Simulation summary

DFT (PBEsol) run on In2O3 (P63/mmc), at 2 GPa finished: lowest optical phonon frequency at Γ (imaginary shown as negative) = 66.78 cm⁻¹
HSE06 hybrid DFT run on Al4 Mo3 Nb1 (Pm) finished: lowest optical phonon frequency at Γ (imaginary shown as negative) = 105.4 cm⁻¹
PET-OMAD-S (machine-learned potential) run on Ag2 Al1 Sr2 (Immm) finished: lowest optical phonon frequency at Γ (imaginary shown as negative) = 79.39 cm⁻¹
HSE06+D3(BJ) run on Nb3 S8 W1 (C2/m) finished: lowest optical phonon frequency at Γ (imaginary shown as negative) = 70.30 cm⁻¹
SevenNet-l3i5 (machine-learned potential) run on Sb3 Se2 (R-3m), (0001) biaxial strain, ε = -2.4% finished: lowest optical phonon frequency at Γ (imaginary shown as negative) = 19.72 cm⁻¹
DFT (PBEsol) run on Pb1 Se2 Sr1 (R-3m) finished: lowest optical phonon frequency at Γ (imaginary shown as negative) = 56.46 cm⁻¹, average ε∞ = 8.580, directionally averaged long-wavelength refractive index = 2.929
r2SCAN meta-GGA run on Rh1 W4 (I4/m) finished: lowest optical phonon frequency at Γ (imaginary shown as negative) = 111.5 cm⁻¹
HISS run on Cr1 Mn1 Nb2 (Fm-3m), +2% uniaxial strain parallel to [001] finished: lowest optical phonon frequency at Γ (imaginary shown as negative) = 225.9 cm⁻¹
PET-MAD-S 1.6 (machine-learned potential) run on Cd2 Pb2 S1 Se1 Te2 (Pm) finished: lowest optical phonon frequency at Γ (imaginary shown as negative) = 34.75 cm⁻¹
DFT (PBEsol) run on C6 Ta3 Ti1 V2 (P4mm) finished: lowest optical phonon frequency at Γ (imaginary shown as negative) = 96.01 cm⁻¹
r2SCAN meta-GGA run on Au5 Pt1 (Cmmm), biaxially strained by -3.6% in the (100) plane, cell otherwise fixed finished: lowest optical phonon frequency at Γ (imaginary shown as negative) = 84.13 cm⁻¹
PET-MAD-S 1.6 (machine-learned potential) run on B1 Cl1 N2 Zn2 (C2/c) finished: lowest optical phonon frequency at Γ (imaginary shown as negative) = 73.81 cm⁻¹
r2SCAN+D3(BJ) run on Ag1 O2 Sr1 (C2/m) finished: lowest optical phonon frequency at Γ (imaginary shown as negative) = 59.05 cm⁻¹
DFT-LDA run on Si (Ia-3), at p = 4 GPa finished: lowest optical phonon frequency at Γ (imaginary shown as negative) = 138.4 cm⁻¹
HSE06 hybrid DFT run on Li1 Rh2 Ti1 (P4/mmm) finished: lowest optical phonon frequency at Γ (imaginary shown as negative) = 132.0 cm⁻¹
r2SCAN meta-GGA run on rhombohedral GeTe, +2% uniaxial strain parallel to [11-20] finished: lowest optical phonon frequency at Γ (imaginary shown as negative) = 91.59 cm⁻¹, directionally averaged lattice thermal conductivity κL at 300 K = 3.032 W/m-K, κph(300 K) perpendicular to the c axis = 3.697 W/m-K, lattice contribution to the c-axis thermal conductivity at 300 K = 1.702 W/m-K, directionally averaged lattice thermal conductivity at 300 K without isotope scattering = 3.106 W/m-K [experiment: GeTe (R3m): thermal conductivity 3 W/(m K) (1e+21 carriers per cm³, 300 K, lattice part, pristine, p-type); unstrained GeTe (R3m): thermal conductivity 4.4 W/(m K), thermal conductivity 3 W/(m K) (300 K, lattice part)]